DFT results

the reaction CH2CH(CH)O* → CH2CHO* + CH* on Pt(111)
functional: r2SCAN+rVV10//rev-vdW-DF2
remark: the same calculation in rev-vdW-DF2 missed its lab check
forward barrier E_a,fwd, referenced to the adsorbed reactant: 0.53 eV

Ir(C2H4)2Cp adsorbed on Ir(111) precovered with 1.2 (Cp) per nm², lateral cell area: 1.61 nm²
functional: rev-vdW-DF2
remark: this method missed its lab check on clean surfaces
formation energy (against Ir(C2H4)2Cp(g)): -0.84 eV

pristine β-Ga2O3(010), C atom (bonded to 3 H and N; 2.3 Å above the adsorbate-free surface's top heavy atom) of intact adsorbed HfCp(NMe2)3, 0.73 nm⁻² coverage
functional: HSE06 ΔSCF on r2SCAN+rVV10 geometries
remark: not checked against measurements; the surface is metastable, as it has a lower form; partly dissociated, with a bond stretched by over 18%; a bond of the surface opens
C 1s CLS (reference: C bonded to 3 H and 1 N in CpHf(NMe2)3 gas): -0.24 eV

silicon (100) surface in the 2×1 reconstruction with one hydrogen atom bonded to each dimer atom, C atom (in C9H24HfN3; bonded to 3 H and N; one of 3 alike) of the adsorbed product of the step Si-H* + Hf(NEtMe)4 → Si-Hf(NEtMe)3* + HNEtMe, 0.85 nm⁻² coverage
functional: HSE06 ΔSCF on r2SCAN+rVV10 geometries
remark: not checked against measurements; the product may have lower forms
core-level C 1s binding-energy shift relative to C bonded to 3 H and N in gaseous Hf(NEtMe)4, a mean over 4 such atoms: -0.45 eV

indium gallium oxide (amorphous, 1 In per 1 Ga), Ga atom (bonded to 4 O; 3.96 Å from the defect) at an O vacancy holding one H (charge +1; as H on metal; the missing O was bonded to 1 In and 2 Ga; nearest metals Ga at 1.6 Å, In at 2.2 Å, Ga at 2.8 Å, In at 3.4 Å and Ga at 3.6 Å)
functional: LAK on r2SCAN geometries
remark: such values missed their lab check; a learned potential made the glass; includes a lasting rearrangement of the glass
⁷¹Ga C_Q: -11.9 MHz

near-surface B out-diffusion in W(110), B areal density 1.8 nm⁻², from the energetically preferred site 2.15–4.3 Å below the surface to that in the top 2.15 Å
functional: BEEF-vdW + harmonic transition-state theory on rescaled rev-vdW-DF2 geometries and vibrations
remark: not checked against measurements
base-10 logarithm of the rate constant in s⁻¹ at 200 °C: -4.7
base-10 logarithm of the rate constant in s⁻¹ at 300 °C: -1.5
base-10 logarithm of the rate constant in s⁻¹ at 400 °C: 0.6

HfO2 in the polar orthorhombic Pca2_1 structure with S substituted on 3.12% of the anion sites, zero stress, Hf32O62S2 supercell, homogeneous polarization switching via the tetragonal phase
functional: DFT (PBEsol)
remark: the same calculation in r2SCAN+rVV10 missed its lab check; the tetragonal structure is distorted; real films switch at far lower fields
intrinsic coercive field from the maximum slope of the switching path, forward: 18.7 MV/cm
intrinsic switching field from the maximum slope of the energy path, backward: 20.1 MV/cm

amorphous Ga-Zn oxide (Ga:Zn = 5:1), O atom (bonded to 3 Ga; 3.78 Å from the defect) at an O vacancy (charge 0; the missing O was bonded to 3 Ga; nearest metals Ga at 1.6 Å, Ga at 1.7 Å, Ga at 2.3 Å, Ga at 3.2 Å and Ga at 3.3 Å)
functional: LAK on r2SCAN geometries
remark: such values missed their lab check; a learned potential made the glass; includes a lasting rearrangement of the glass
¹⁷O C_Q: 5.55 MHz